Calculations on the yttrium nickel aluminum silicide Y₂NiAl₆Si₄ (R3̄m) with r2SCAN meta-GGA yield an average Bader volume of Y of 16.1 Å³, an average Bader volume of Ni of 30.4 Å³, an average Bader volume of Al of 8.2 Å³ and an average Bader volume of Si of 33.3 Å³.
With r2SCAN meta-GGA, we obtain for Rh₂Cm₂O₇ (Fd3̄m) a formation energy per atom of -2.1 eV atom⁻¹.